Q: What does DFT-r2SCAN give for samarium calcium oxyborate (Ca$_{4}$SmO(BO$_{3}$)$_{3}$) (Cm, monoclinic)?
A: The refractive index for light polarized at θ = 27° from z and φ = 180° from x is 1.724, the index of refraction for b-polarized light is 1.750 and the refractive index for light polarized at θ = 63° from z and φ = 0° from x is 1.758.

Q: What does DFT-r2SCAN give for Hf2S (P-3m1)?
A: The temperature coefficient of resistivity at 300 K is 0.36 % per K, the specific electrical resistance at 77 K is 3.8 μΩ cm, the resistivity of a 8 nm nanowire along the most favorable of the three axes at 300 K is 36 μΩ cm, the electronic mean free path λ at T = 300 K weighted by contribution to the current is 12 nm, the Drude scattering time τ at 300 K is 18 fs and the Wiedemann–Franz estimate of κ$_{e}$ at T = 300 K is 32 W/m·K.